DFT results

Compound & Symmetry & System & Functional & Calculated band gap [eV] \\
\hline
La$_2$Pd$_6$In(10-11) surface & No. 164 & 11.6-Å-thick slab & GGA-PBEsol & 0.0 \\